Calculated properties

| compound | symmetry | system | theory | smallest direct quasiparticle gap from G0W0 on top of HSE06, including SOC [eV] | smallest vertical gap relative to the band gap E_g, both from HSE06-based G₀W₀ with spin-orbit effects included [eV] |
|---|---|---|---|---|---|
| As2Te3 | R3c | start: HSE06 | G0W0@HSE06 (with r²SCAN's spin-orbit coupling added) | 1.74 | 0.14 |
| PbTiSe3 | Pnma | start: HSE06 | G0W0@HSE06 (with r²SCAN's spin-orbit coupling added) | 0.84 | 0.00 |